Computed values

Q: What does DFT-PBEsol give for the band of the rock of SiH3 bonded to Si (2 modes per cell) at the reacting site after the step Si2H6(g) → Si2H5* + H* (at the two atoms of one dimer (bare Si and bare Si)) on otherwise H-covered Si(001)-2×1 (2.4 nm² cell) (remark: not checked against measurements; the product may have lower forms; rough, from few k-points)?
A: The infrared intensity per cell, sum of the two in-plane polarizations is 31 km/mol.